Computed values

L10 CoNi [P4/mmm, No. 123], (110) surface plane, 3.4-Å-thick slab
functional: DFT (PBEsol)
surface energy per unit area: 2.73 J/m2

In2GaTe2Se [I4mm], (100) surface, 4.2 Å film
functional: DFT (LDA)
remark: doubtful: it includes the strain energy of another functional's geometry
surface energy per unit area: 0.33 J/m2